Calculated properties

Formula; Case; Functional; Remark; ΔE_ads relative to the clean surface (positive = weaker adsorption) [eV]
Ru(CH2CHCHCH2)(PhEt) adsorbed on Ru(0001) precovered with 7.5 O per nm²; 1.59 nm² cell, PhEt: ethylbenzene; RPBE//rev-vdW-DF2; "the same calculation in rev-vdW-DF2 missed its lab check on clean surfaces; an adsorbate's ring lies on the surface, and has nearly left its metal; an adsorbed state may be short-lived; a bond is so stretched that an adsorbate may be little more than its pieces"; 1.43
CH3CH2O coadsorbed with EtCp on Mo(110) (EtCp preadsorbed at 2.3 nm⁻²); cell cross-section 1.75 nm^2; r²SCAN+rVV10//rev-vdW-DF2; "the same calculation in rev-vdW-DF2 missed its lab check on clean surfaces; the clean surface's cell may differ in width"; 0.37
MeCp-precovered Rh(111) (1.9 ligands/nm²) with adsorbed C2H5; cell cross-section 1.57 nm^2; optB88-vdW//rev-vdW-DF2; "the same calculation in rev-vdW-DF2 missed its lab check on clean surfaces; the clean surface's cell may differ in width"; 0.02
HI adsorbed on Ir(111) precovered with 1.9 (MeCp) per nm²; 1.61 nm² cell; RPBE//rev-vdW-DF2; "the same calculation in rev-vdW-DF2 missed its lab check on clean surfaces; an adsorbed state may be short-lived; the clean surface was searched harder than the layer; the clean surface's cell may differ in width"; 0.45